DFT results

We ran r2SCAN meta-GGA on HfZr$_2$PbO$_8$ (I$\bar{4}$2m, No. 121) (at 7.5 GPa) and found that its volume is 11 Å³ per atom.
When Nb$_2$TiNi (P4mm, No. 99) is calculated with DFT (PBEsol), the volume is 15 Å³ per atom.
We ran DFT (PBEsol) on TaNb$_2$Mo$_2$Rh (I4mm, No. 107) (at 16 GPa) and found that its volume is 15 Å³ per atom.
When MgZnSn$_2$O$_6$ (R3, No. 146) is calculated with HISS, the volume is 11 Å³ per atom.
When Ta2SiC (P63/mmc) is calculated with HSE06 hybrid DFT, the volume is 14 Å³ per atom.
We ran DFT (PBEsol) on CdCo2P2 (I4/mmm) (-0.75% biaxial strain in the (100) plane) and found that its volume is 13 Å³ per atom.
When Ti$_4$C (I4$_1$/amd, No. 141) is calculated with SOGGA, the volume is 14 Å³ per atom.
We ran MACE-MPA-0 (machine-learned potential) on BeZn5Te6 (P3m1) and found that its volume is 29 Å³ per atom.
When Hg$_2$Sn$_4$Se$_5$Te (P3m1, No. 156) is calculated with MACE-MPA-0 (machine-learned potential), the volume is 27 Å³ per atom.
We ran r2SCAN meta-GGA on SrZnP (C2/m, No. 12) and found that its volume is 24 Å³ per atom.
We ran r2SCAN meta-GGA on MgFeNi2C (P4/mmm) (remark: doubtful) and found that its volume is 11 Å³ per atom.
We ran r2SCAN meta-GGA on VAs (I4$_1$md, No. 109) and found that its volume is 15 Å³ per atom.